Q: What does DFT-HSE06 give for an Au-on-Ga substitution (AuGa) in GaP?
A: The minimum Au–P interatomic distance in charge state 0 is 2.36 Å, the off-center distance of the Au dopant, charge state 0 is 0.15 Å, the minimum Au–P interatomic distance in charge state -1 is 2.38 Å, the off-center distance of the Au dopant, charge state -1 is 0.07 Å, the minimum Au–P interatomic distance in charge state -2 is 2.36 Å and the off-center distance of the Au dopant, charge state -2 is 0.06 Å.